DFT results

compound	symmetry	system	theory	result	expt.
Ca$_{16}$VSi$_7$O$_{32}$(100) surface	P1, triclinic	-	r2SCAN	E$_{surf}$ 1.01 J m⁻²	-
Cr3Si-type Mo$_3$Al	-	-	r2SCAN	net magnetization 0.00 Bohr magnetons per atom	-
SrAl4O7	C2/c	Na on Sr's site	r2SCAN, against HSE06's band edges	acceptor charge transition level referenced to the VBM 1.68 eV; depth ΔE of the deepest defect level from the closer of E$_c$ and E$_v$ 1.68 eV	-
L12 Fe3Ga	Pm-3m	-	r2SCAN	heat of formation -0.13 eV/atom	-
CaAgBi2	P4/nmm	-	r2SCAN+rVV10	calculated density 8.79 g cm⁻³; decomposition energy (negative if stable) 44 meV atom⁻¹; cohesive energy (E$_{coh}$) 3.05 eV/atom; density of states at the Fermi energy 0.44 per eV per atom	-
ZrGe$_2$O$_6$(311) surface	Pbcn, orthorhombic	-	r2SCAN+rVV10	ionization potential (IP) 7.38 eV	-
USbSe4	C2/m	-	r2SCAN+rVV10	heat of formation -0.85 eV/atom	-
CdZn$_2$Se$_3$	Cc, monoclinic	Sb atom occupying a Se lattice site	r2SCAN+rVV10, against HSE06's band edges	acceptor charge transition level referenced to the VBM 1.05 eV; depth ΔE of the deepest defect level from the closer of E$_c$ and E$_v$ 1.02 eV	-
GaSiTe	R-3m	(0001) surface	the study of adsorption in HSE06+D4 (starting from r2SCAN's structures)	E$_{ads}$(H) from HSE06+D4 1.90 eV	-
Ba$_2$La$_2$O$_5$	Pnma, orthorhombic	-	r2SCAN	theoretical smallest direct gap 2.95 eV	-
Al$_2$SeO$_6$	Pnnm, orthorhombic	-	G₀W₀@r2SCAN (with r2SCAN's spin-orbit coupling added)	theoretical minimum direct band gap (G0W0+SOC) 5.95 eV; theoretical direct QP gap minus fundamental QP gap (G_0W_0, SOC included) 0.00 eV	-
LaPd$_2$O$_4$(100) surface	I4$_1$/a, tetragonal	-	r2SCAN	E$_{surf}$ 1.45 J m⁻²	-
Pd(331) surface	-	-	r2SCAN	work function Φ 4.87 eV	Pd (Fm-3m): work function 4.98 eV (mean value over faces)
BeGeSb$_2$	I$\bar{4}$2d, tetragonal	interstitial N	r2SCAN+rVV10, against HSE06's band edges	acceptor charge transition level referenced to the VBM 0.23 eV; depth ΔE of the deepest defect level from the closer of E$_c$ and E$_v$ 0.23 eV	-
La$_2$MgRu$_2$	P4/mbm, tetragonal	-	r2SCAN	calculated density 7.18 g cm⁻³; decomposition energy (negative if stable) 145 meV atom⁻¹; cohesive energy (E$_{coh}$) 4.53 eV/atom; density of states at the Fermi energy 0.72 per eV per atom	-
TiRhSi(110) surface	Pnma, orthorhombic	-	r2SCAN	work function Φ 4.15 eV	-